Calculated properties

crystal & symmetry & case & functional & result \\
\hline
KNaSO4 & P-3m1 & electrons & r2SCAN + spin-orbit coupling & Seebeck coefficient at 600 K (doping 1e+18 per cm³) -503 μV/K; Seebeck coefficient at 600 K (doping 1e+19 per cm³) -308 μV/K; Seebeck coefficient at 600 K (doping 1e+20 per cm³) -131 μV/K \\
Al4GeO8 & C2/m & CB electrons & HSE06 + spin-orbit coupling & highest power factor over relaxation time (300 K) 2.7 ×10¹⁰ W/(m K² s); highest power factor over relaxation time (600 K) 7.4 ×10¹⁰ W/(m K² s); highest power factor over relaxation time (900 K) 13 ×10¹⁰ W/(m K² s) \\
rubidium hexachloroplatinate & Fm-3m & mobile holes (h⁺) & r2SCAN + spin-orbit coupling & Seebeck coefficient at 900 K (doping 1e+18 per cm³) 792 μV/K; Seebeck coefficient at 900 K (doping 1e+19 per cm³) 594 μV/K; Seebeck coefficient at 900 K (doping 1e+20 per cm³) 395 μV/K; Seebeck coefficient at 900 K (doping 1e+21 per cm³) 192 μV/K \\
EuTiO3Cl & C2/m & - & DFT-HSE06 & electronic permittivity 4.14; refractive index 2.04; birefringence 0.105; reflectance below the gap 0.116; electronic polarisability 11.3 Å³ per formula unit \\